Computed values

rock-salt ZrN (Fm-3m), Rh on Zr's site by r²SCAN (remark: not checked against measurements) -> P_min, lowest principal value of the elastic dipole tensor P_ij (P > 0 for expansion) 2.3 eV, second-largest principal component of the elastic dipole tensor (positive if the defect expands the lattice) 2.3 eV, elastic dipole tensor, max. principal value (> 0 for expansion) 8.0 eV
β-Si3N4(0001) with 6.0 NH2 and 6.0 NH per nm², band of the less bonded N-H stretch of hydrogen-bonded NH2 bonded to Hf and Si (one mode per cell) at the reacting site after the step N-H* + HfCl4 → N-HfCl3* + HCl, 1.5 nm² cell by r2SCAN+rVV10 (remark: such values missed their lab check in r2SCAN+rVV10; the product may have lower forms; rough for a hydrogen-bonded group) -> anharmonic wavenumber estimated from a Morse potential 3312 cm-1
the reaction SiH3Cl* → SiH2Cl* + H* on Co/Si-terminated CoSi(100) precovered with 1.3 iPr-amd per nm², 1.56 nm² cell, iPr-amd: N,N'-diisopropylacetamidinate by RPBE//rev-vdW-DF2 (remark: it may split as it lands) -> E_a from the adsorbed reactant 0.35 eV
a-InZnO (In:Zn = 2:1), In atom (bonded to 6 O; 2.56 Å from the defect) at interstitial H (charge +1; as a hydroxyl; nearest metals Zn at 2.3 Å, In at 2.6 Å, In at 2.7 Å, In at 2.8 Å and In at 3.0 Å) by HSE06 on r2SCAN geometries (remark: such values missed their lab check, which had only other elements; a learned potential made the glass; the sign means little, as η is near 1) -> ¹¹⁵In quadrupole coupling C_Q (eQV_zz/h) -225 MHz
alpha-quartz SiO2 (P3221), C on Si's site next to interstitial K, charge 0, spin 1/2, about C1 symmetry, nucleus: Si with 4 O at 1.59 to 1.64 Å, 2.74 Å from the atom with the most spin by PBEsol on HSE06 geometries -> atomic spin population (Voronoi partitioning) 0.005 electrons
α-Al2O3 (R-3c), (Zn_Al–V_O) defect complex, charge 0, spin 1/2, about C1 symmetry, nucleus: O with 4 Al at 1.85 to 2.01 Å, 4.01 Å from the atom with the most spin by DD-PBE0 on HSE06 geometries -> isotropic hyperfine interaction with the oxygen-17 nucleus -27.3 MHz, anisotropic ¹⁷O hyperfine coupling constant b (A∥ = a + 2b) -4.61 MHz, ¹⁷O C_Q 2.94 MHz, atomic spin population (Voronoi partitioning) 0.031 electrons
RuSi (Pm-3m), Cd migration by the vacancy mechanism, on Ru's site, paired with a vacancy of Ru, rich limits set by the pure elements or spontaneous vacancies, ignoring other compounds by PBEsol on r2SCAN geometries (remark: the same calculation in r2SCAN missed its lab check; may not be converged with the cell's size; diffusion in real samples may be far faster) -> E_a for diffusion, equilibrium c_v, Ru-rich 4.85 eV, E_a for diffusion, equilibrium c_v, Si-rich 3.93 eV
NH2/H-terminated AlN(10-10) (one NH2 on each surface Al, one H on each surface N), band of the symmetric N-C stretch of CH3 bonded to N (3 modes per cell) at the reacting site after the step N-H* + Hf(NMe2)4 → N-Hf(NMe2)3* + HNMe2, 0.9 nm² cell by GGA-PBEsol (remark: the product may have lower forms) -> average length of the stretching bonds 1.444 Å
isolated slab with 6 metal-atom layers built from bulk P21/c Hf0.5Zr0.5O2 in the (-111) orientation, Hf and Zr in alternate planes, bare, doped with 1 Ta for Hf and 1 N for O per 44 Å² cell, dopants in the outermost cation layer by r2SCAN+rVV10 (remark: not checked against measurements) -> shortest d(Ta–N) 1.91 Å, average change in host bond vectors far from the dopant sites 0.00 Å
amorphous In-Ga-Zn oxide (In:Ga:Zn = 3:2:1), In atom (bonded to 4 O; to 5 O without the defect; 2.78 Å from the defect) at interstitial H (charge -1; as a hydroxyl; nearest metals Ga at 2.4 Å, In at 2.5 Å, In at 2.8 Å, In at 3.0 Å and In at 3.6 Å) by LAK on r2SCAN geometries (remark: such values missed their lab check, which had only other elements; a learned potential made the glass; it may ionize in a larger cell; metals trap two of the electrons, and in HSE06 such forms are almost never as stable as charge +1) -> ¹¹⁵In quadrupole coupling C_Q (eQV_zz/h) -318 MHz
CCF adsorbate on Ir(100) by rev-vdW-DF2 -> q_Bader(ads) -0.50 e, Δφ on adsorption at 1.19 nm² per adsorbate 0.07 eV, highest unscaled harmonic adsorbate frequency ω_max 1235 cm-1
Cu2O (Pn-3m), vacancy of Cu next to interstitial H, charge 0, C3v symmetry by PBEsol at r2SCAN's lattice (remark: may depend on the cell's size and k-points) -> H–O bond length at the defect 1.068 Å, H···O distance from the defect H atom to the nearest acceptor it points toward 1.497 Å
hydroxylated m-HfO2(-111) with 2.3 terminal and 2.3 bridging OH groups per nm², band of the bend of OH bonded to two Hf (mixed with the bend of CH bonded to two C and Hf; one mode per cell) at the reacting site after the step O-H* + HfCp2Cl2 → O-Hf(C5H5)2Cl* + HCl, 1.3 nm² cell by GGA-PBEsol (remark: such values missed their lab check in r2SCAN+rVV10; the product may have lower forms) -> harm. freq. 996 cm-1
perovskite SrZrO3 with 1 Al for Zr and 1 Ta for Zr in 8 formula units, lowest arrangement found, stress-free, space group P-1, pseudocubic axes a ≤ b ≤ c by PBEsol on r2SCAN+rVV10 geometries (remark: not checked against measurements) -> average Born effective charge of Ta along the a axis 7.19 e, bb component of the Born effective charge tensor averaged over Ta sites 7.11 e, mean tantalum Born dynamical charge along c 6.15 e, average Born effective charge of Al along the a axis 3.67 e, bb component of the Born effective charge tensor averaged over Al sites 3.67 e, mean aluminum Born dynamical charge along c 3.93 e
InGaZnO4 quenched into the amorphous state at 3 K ps⁻¹, O atom (bonded to 1 In, 1 Ga and 1 Zn; 3.81 Å from the defect) at an O vacancy holding one H (charge -1; as H on metal; the missing O was bonded to 2 In and 1 Zn; nearest metals In at 1.8 Å, In at 1.9 Å, Zn at 2.2 Å, Ga at 3.3 Å and Zn at 3.5 Å) by HSE06 on r2SCAN geometries (remark: such values missed their lab check; a learned potential made the glass; it may ionize in a larger cell; metals trap two of the electrons, and in HSE06 such forms are almost never as stable as charge +1) -> C_Q (e²qQ/h) of ¹⁷O 5.62 MHz
In-Ga-Zn oxide (amorphous, 10:1:1 metal atomic ratio), In atom (bonded to 5 O; to 6 O without the defect; 2.82 Å from the defect) at interstitial H (charge +1; as a hydroxyl; nearest metals Zn at 2.5 Å, In at 2.8 Å, In at 2.9 Å, In at 3.0 Å and In at 3.0 Å) by r²SCAN (remark: not checked against measurements; a learned potential made the glass; the structure isn't a minimum in HSE06; includes a lasting rearrangement of the glass; without the cell's charged background, about 0.2 eV higher per unit of positive charge; with the core hole its sign may differ) -> initial-state In 1s binding energy relative to the average for indium in the defect-free film 0.11 eV, In 1s binding energy shift without final-state effects, relative to the same atom in the absence of the defect 0.17 eV
In-Ga-Zn oxide (amorphous, 1:4:1 metal atomic ratio), Ga atom (bonded to 4 O; 3.71 Å from the defect) at interstitial H (charge -1; as H on metal; nearest metals Ga at 1.7 Å, Zn at 1.8 Å, Ga at 2.8 Å, Ga at 3.0 Å and Ga at 3.1 Å) by LAK on r2SCAN geometries (remark: such values missed their lab check; a learned potential made the glass; usually not the lowest form at this charge) -> C_Q(⁷¹Ga) 12.8 MHz
In-Ga-Zn oxide (amorphous, 5:1:6 metal atomic ratio), Zn atom (bonded to 5 O at 2.05 to 2.35 Å), defect-free, quenched sample 7 by r2SCAN with semicore states (remark: such values missed their lab check; a learned potential made the glass) -> QCC C_Q for Zn-67 -7.4 MHz
GaP (F-43m), O on P's site at the coherent twin boundary on (111), a rotation twin, charge +1 by r2SCAN (VASP) -> Bader charge of O at the site nearest the fault plane -1.2 e, d_min(O–Ga) at the site closest to the fault plane 2.019 Å, off-site shift Δr(O) at the site closest to the fault 0.42 Å, QTAIM charge of O at a site remote from the fault -1.2 e, minimum O–Ga distance far from the fault plane 2.027 Å, off-center displacement of O far from the fault 0.38 Å
4H-SiC (P63mc), Be on Si's site next to vanadium (V, which isn't a vacancy) on Si's site, 4H polytype, charge 0, spin 1/2, on the hexagonal site of Si and the quasi-cubic site of Si, about C1 symmetry, nucleus: Si with 4 C at 1.86 to 1.90 Å, 1.86 Å from the atom with the most spin, the 2nd highest in isotropic coupling's size of 3 such by PBEsol on HSE06 geometries -> atomic spin population (Voronoi partitioning) 0.008 electrons
ZrSi2 (Cmcm), one excess In atom, having taken the site of one Si, which it pushed off by r²SCAN -> partial charge on indium from Bader analysis -0.14 e, In magnetic moment 0 Bohr magnetons, defect relaxation volume 23.3 Å³, nearest In–Si separation 2.62 Å, nearest In–Zr separation 2.89 Å
hydrogenated amorphous silicon carbon nitride (SiCN:H) with 21 at.% H (model composition Si46N32C26H28), reaction Si-H + HBr → Si-Br + H2 of one molecule with one Si-H bond, at one 1.49 Å bond picked for a low transition state, with the attacked Si bonded to H at 1.49, N at 1.77, C at 2.01 and C at 2.08 Å, and the leaving H to 1 Si, before the molecule comes by r2SCAN+rVV10 (remark: the glass is a bond-switching model) -> Bader effective charge of the Si being attacked 2.66 e, atoms-in-molecules (AIM) net charge of the leaving hydrogen -0.67 e
a single Ta adatom at a B step (with a triangular microfacet) of Co(0001) by transition-state theory on r2SCAN+rVV10 with RPBE's prefactor (remark: this method missed its lab check on barriers) -> downhill hop rate across the step edge, per path, 25 °C 1.3e-10 s⁻¹, downhill hop rate across the step edge, per path, 100 °C 3.7e-06 s⁻¹, downhill hop rate across the step edge, per path, 250 °C 0.44 s⁻¹, downhill hop rate across the step edge, per path, 400 °C 290 s⁻¹
GaAs, (C_As–V_As) defect complex, net spin 1 μB at charge -1 and 0 μB at charge -2 by HISS (remark: one charge is never the lowest (negative U); the pair isn't bound at some charges; such values missed their lab check) -> Franck-Condon photoionization energy for electron release from charge -2 1.17 eV, vertical luminescence energy for valence-band hole capture, initial defect charge -2 0.55 eV
thermal ALD of Ti5Si3 on Si/Ti-terminated Ti5Si3(0001) from TiI4, then SiH3CH3, doses: 10 Pa for 2 s then 100 Pa for 10 s, with 5 s purges by a mean-field microkinetic model on rev-vdW-DF2 (worse than guessing on published processes) (remark: this model missed its lab check; saturation is unsure, as dense layers rebuild the surface; no growth of Ti5Si3; that may be false, as this functional puts deposition too far uphill) -> net Si GPC at 200 °C 0.014 atoms/nm², net Ti GPC at 200 °C 0.011 atoms/nm²
vapor-phase ligand metathesis of HfHF3 with SiH4 giving HfH2F2 and SiH3F by PBE0-D3(BJ)//ωB97X-D3(BJ) (remark: not checked against measurements) -> enthalpy change of the reaction at 298 K 110.6 kJ mol⁻¹
amorphous In-Ga-Zn oxide (In:Ga:Zn = 2:1:3), In atom (bonded to 5 O at 2.09 to 2.19 Å), defect-free, quenched sample 5 by r2SCAN with semicore states (remark: such values missed their lab check, which had only other elements; a learned potential made the glass) -> ¹¹⁵In quadrupole coupling C_Q (eQV_zz/h) 323 MHz
tetragonal SrTiO3, Mn_Ti center, charge -1, spin 2, about C1 symmetry, nucleus: O with 1 Ti at 1.83 Å, 1 Mn at 2.09 Å and 4 Sr at 2.65 to 2.82 Å, 2.09 Å from the atom with the most spin, mean of 2 alike by HSE (remark: some of the distortion may be the host's own) -> isotropic hyperfine interaction with the oxygen-17 nucleus -16.3 MHz, anisotropic ¹⁷O hyperfine coupling constant b (A∥ = a + 2b) -1.84 MHz, ¹⁷O C_Q -0.42 MHz, EFG asymmetry parameter η 0.40, atomic spin population (Voronoi partitioning) 0.060 electrons, PAW-sphere s spin population of the atom 0.007 electrons
the reaction RuCp2* → Ru(Cp)* + (Cp)* on Ru(0001) precovered with 3.8 CO per nm², 1.59 nm² cell by harmonic transition-state theory on r2SCAN+rVV10//rev-vdW-DF2 (remark: the same calculation in rev-vdW-DF2 missed its lab check on clean surfaces' barriers; the saddle is mainly another motion than the bond's breaking; may be too fast, as any rise to the separated fragments isn't counted) -> log10 of the forward rate constant in s⁻¹ at 200 °C -1.3, log10 of the forward rate constant in s⁻¹ at 300 °C 1.1, log10 of the forward rate constant in s⁻¹ at 400 °C 2.8
hydroxylated wurtzite ZnO(0001), with 5.6 bridging OH per nm², C atom (in C3H9O3Sn; bonded to 3 H and O; one of 3 alike) of the adsorbed product of the step O-H* + Sn(OMe)4 → O-Sn(OMe)3* + MeOH, coverage 0.92 per nm² by r2SCAN ΔSCF on r2SCAN+rVV10 geometries (remark: not checked against measurements; the slab has an unscreened polarization field; the product may have lower forms) -> core-level C 1s binding-energy shift (relative to C bonded to 3 H and O in gaseous Sn(OMe)4) -2.58 eV, initial-state part of the C 1s shift (relative to C bonded to 3 H and O in gaseous Sn(OMe)4) -1.26 eV, final-state (screening) part of the C 1s shift (relative to C bonded to 3 H and O in gaseous Sn(OMe)4) -1.32 eV
Mo(C6H6)2 adsorbed on the Mo(321) surface precovered with 10.8 × 10^14 O atoms/cm², 1.67 nm² cell by optB88-vdW//rev-vdW-DF2 (remark: the same calculation in rev-vdW-DF2 missed its lab check on clean surfaces; includes a transfer of charge that depends on the cell, and is probably overstated; an adsorbed state may be short-lived; it may split as it lands) -> adsorption energy (negative values indicate binding) -1.73 eV
Ta2N (P-31m), K_Ta center, rich limits set by the pure elements or spontaneous vacancies, ignoring other compounds by r²SCAN (remark: not checked against measurements) -> dissolution energy of K from bulk K (Ta-rich) 5.39 eV, dissolution energy of K from bulk K (N-rich) 3.85 eV